## Rb₂Ga₂As₂O (space group C2/m), in the Rb₂In₂As₂O lattice
r2SCAN results
50th-percentile optical transition energy: 3.778 eV

## post-perovskite MgGeO₃ (space group Cmcm), biaxial ε∥ = +2%, (100) plane
optB86b-vdW results
50th-percentile optical transition energy: 10.12 eV

## HgBrI (space group Cmc2₁), under an applied pressure of 4 GPa
HSE06+BSE results
50th-percentile optical transition energy: 5.054 eV

## KSc₂NbO₆ (space group R3)
PBEsol results
50th-percentile optical transition energy: 7.380 eV